Crystal; System; Theory; Remark; Result
O diffusion along the Cu Σ5(001) twist GB (fcc); -; r²SCAN; this method missed its lab check; "energy difference between substitutional O and the most stable state of O there 0.40 eV; energy penalty for interstitial occupancy by O relative to its most stable state there 0.00 eV"
O interfacial diffusion along the coincidence boundary between Ir(111) and 3C-SiC(111) terminated by Si; coincidence-site match of 4:3 surface cells, θ = 30°, SiC strain 1.9%, 1.9%; GGA-PBEsol; "the same calculation in r2SCAN missed its lab check; an idealized interface"; "energy difference between substitutional O and the most stable state of O there 0.29 eV; energy penalty for interstitial occupancy by O relative to its most stable state there 0.00 eV"
O diffusion in bulk hcp Ti; -; RPBE; the same calculation in r2SCAN missed its lab check; "energy difference between substitutional O and the most stable state of O there 2.03 eV; energy penalty for interstitial occupancy by O relative to its most stable state there 0.00 eV"
O diffusion along the coincidence interface of Ir(111) with N-terminated wurtzite AlN(000-1); coincidence-site match of 4:3 surface cells, θ = 30°, AlN strain 1%, 1%; RPBE; "the same calculation in r2SCAN missed its lab check; an idealized interface"; energy difference between substitutional O and the most stable state of O there 0.66 eV
bulk diffusion of O in Ru; -; rev-vdW-DF2; the same calculation in r2SCAN missed its lab check; "energy difference between substitutional O and the most stable state of O there 0.30 eV; energy penalty for interstitial occupancy by O relative to its most stable state there 0.00 eV"
O diffusion along the Σ5(310)[001] symmetric tilt GB in bcc Ta; -; r²SCAN; this method missed its lab check; "energy difference between substitutional O and the most stable state of O there 0.84 eV; energy penalty for interstitial occupancy by O relative to its most stable state there 0.00 eV"